Computed values

compound  symmetry  system  functional  remark  result
monoclinic AlLiAs2O7  C2  for T = 600 K  r²SCAN  -  third-order force as a percentage of the second-order force for classical thermal displacements 20; percent of heat-carrying phonon scattering due to four-phonon processes 23; 100 × κC/(κP + κC) 31
orthorhombic La5B4N9  Pbcm  -  r2SCAN+SOC  -  Seebeck coefficient α at 900 K without doping -421 μV/K
CaGa2S4  Fddd  at 300 K  r²SCAN  -  κph 2.2 W/(m·K); lattice thermal conductivity κ_pure of isotopically pure material 2.2 W/(m·K); lattice thermal conductivity κL for 100 nm grains 1.5 W/(m·K); lattice contribution to the thermal diffusivity 1.3 mm²/s; isochoric volumetric heat capacity 1.69 MJ/(m³ K); heat-capacity-weighted phonon–phonon linewidth in per cent of frequency 2.0
tetragonal NdTeO3Br  P4/nmm  -  r2SCAN+rVV10  -  K 42 GPa
monoclinic RhSiTe  P2_1/c  hole-type charge carriers  HSE06+SOC  -  S at carrier concentration 1e+18 cm⁻³ and T = 900 K 549 μV/K; S at carrier concentration 1e+19 cm⁻³ and T = 900 K 517 μV/K; S at carrier concentration 1e+20 cm⁻³ and T = 900 K 324 μV/K; S at carrier concentration 1e+21 cm⁻³ and T = 900 K 145 μV/K
α-calcium pentafluoroaluminate  C2/c  for T = 300 K  r²SCAN  -  third-order force as a percentage of the second-order force for classical thermal displacements 16; percent of heat-carrying phonon scattering due to four-phonon processes 24; 100 × κC/(κP + κC) 13
monoclinic FeSn2B2O6  C2/m  -  r2SCAN+U+rVV10  -  phonon free energy at 50 K 85 meV/atom; phonon free energy at 100 K 83 meV/atom; phonon free energy at 200 K 72 meV/atom; phonon free energy at 298 K 55 meV/atom; phonon free energy at 600 K -32 meV/atom; phonon free energy at 1000 K -198 meV/atom
orthorhombic ZnCaBaS3  Cmcm  -  r²SCAN  -  frequency ω of the strongest infrared-active mode 203 cm-1; IIR of the strongest band 618 km/mol; total IR intensity 2055 km/mol; largest ωLO among the polar modes 337 cm-1
monoclinic Bi2CaF8  C2/m  -  r²SCAN  has imaginary modes; without LO-TO splitting  highest Γ-point phonon frequency 439 cm-1
orthorhombic perovskite sodium zinc fluoride  -  hole-type charge carriers  r2SCAN+SOC  -  S at carrier concentration 1e+18 cm⁻³ and T = 600 K 808 μV/K; S at carrier concentration 1e+19 cm⁻³ and T = 600 K 609 μV/K; S at carrier concentration 1e+20 cm⁻³ and T = 600 K 411 μV/K; S at carrier concentration 1e+21 cm⁻³ and T = 600 K 213 μV/K
orthorhombic lithium orthothioborate (Li3BS3)  Pnma  -  r²SCAN  -  1D u_rms(Li) at 0 K 0.098 angstrom; 1D u_rms(B) at 0 K 0.064 angstrom; 1D u_rms(S) at 0 K 0.060 angstrom
trigonal RhLiS2  P-3m1  -  r²SCAN  -  average on-site force constant of Li 26 N/m; average on-site force constant of Rh 267 N/m; average on-site force constant of S 154 N/m
rhombohedral CeRbS2  R-3m  -  r2SCAN+rVV10 and HSE06  -  largest ωLO among the polar modes 290 cm-1
Li3PrBi2  P-3m1  -  HSE06  -  S_undoped(300 K) with DOS scattering 69 μV/K; S_undoped(600 K) with DOS scattering 72 μV/K; S_undoped(900 K) with DOS scattering 66 μV/K
monoclinic ZnSr2SbN  P2_1/m  -  r²SCAN  -  slope of the CB edge energy vs. temperature at T = 300 K in a fixed cell -0.17 meV/K; zero-point renormalization of the conduction band minimum at fixed lattice parameters -45 meV; conduction band edge shift at 300 K (fixed lattice) -80 meV
monoclinic CrPO4F  C2/c  -  r2SCAN+U  -  average on-site force constant of Cr 427 N/m; average on-site force constant of P 841 N/m; average on-site force constant of O 329 N/m; average on-site force constant of F 155 N/m